DFT results

AgScSO<sub>5</sub> [#15] was studied in HSE06 hybrid DFT, where its computed E<sub>g</sub> equals 4.3 eV.
Within PBEsol+DMFT, TiTaNbC<sub>3</sub> [#164] is found to have a largest local d moment surviving at long times in the paramagnet of 0.049 μB, a maximum short-time (τ = 0) d-shell moment of 1.652 μB and a quasiparticle mass enhancement of 1.043.
In<sub>2</sub>ZrCl<sub>6</sub> [#164] was studied in HSE06 hybrid DFT, where its computed E<sub>g</sub> equals 3.5 eV.
Within SevenNet-0 (machine-learned potential), MgBeZn<sub>2</sub>Se<sub>4</sub> [#156] is found to have a VRH shear modulus G of 23.41 GPa, an isotropic Young's modulus in the Voigt–Reuss–Hill (VRH) scheme of 62.01 GPa, an elastic stiffness c11 of 88.96 GPa, an elastic stiffness c12 of 46.08 GPa, an elastic stiffness c13 of 37.02 GPa and an elastic stiffness c33 of 112.5 GPa.